Simulation summary

crystal	space group	case	expt.	method	remark	result
BiSbO3	Pna21, No. 33	-1.5% uniaxial strain along [100]	-	PBEsol	-	energy relative to the unstrained cell 0.694 meV/atom; uniaxial stress, positive in tension -0.865 GPa
Mo3Sn	P4/mmm, No. 123	-	-	PBEsol	-	lowest optical phonon at the zone centre (negative if imaginary) -67.02 cm⁻¹
ScNb2Mn3	P4/mmm, No. 123	at 2 GPa	-	r²SCAN	doubtful: the run may have ended in a false, metastable or unconverged electronic or spin state	volume 15.0 Å³ per atom
La2Ru2GeSi	P4mm, No. 99	at 8 GPa	-	PET-OMAD-S (machine-learned potential)	-	volume 19.3 Å³ per atom
Cr3N2	R-3m, No. 166	-	-	PET-OMat-S (machine-learned potential)	-	shear modulus (Hill average) 18.96 GPa; Young's modulus (Hill average) 54.42 GPa; elastic constant C11 191.0 GPa; elastic constant C12 109.2 GPa; elastic constant C13 112.5 GPa; elastic constant C33 200.5 GPa
TiO3	P6322, No. 182	on the lattice of IrO3	-	LDA+U	doubtful: the run may have ended in a false, metastable or unconverged electronic or spin state	density of states within about 0.2 eV of the Fermi level 1.568 states/eV per atom; largest spin moment on one atom 0.000 μB
CaPt3P	I4mm, No. 107	-	CaPt3P (antiperovskite-based tetragonal, P4/nmm): band gap 0 eV (a metal, no gap)	optB88-vdW	-	theoretical band gap 0.00 eV
Mg4Cu3AgAl4	P2/m, No. 10	-	-	r²SCAN+rVV10	-	formation energy -0.17 eV per atom